- hexagonal Ru (space group P63/mmc), cleavage along a (0001) plane doped with Fe at Ru sites, Fe areal density 3.95 nm⁻², i.e. 1 per 4 in-plane primitive cells, uncharged cell, interlayer spacing 2.13 Å at the cut: r2SCAN+rVV10 on r2SCAN geometries (remark: not checked against measurements) change in unrelaxed cleavage energy per Fe atom with respect to the pristine crystal -0.58 eV, ideal cleavage strength (rigid separation, estimated at the opening where the r2SCAN stress peaks) 39.5 GPa, peak traction change Δσ_max/σ_max,0 relative to the pure crystal (estimated at the r²SCAN peak opening) -5.9 %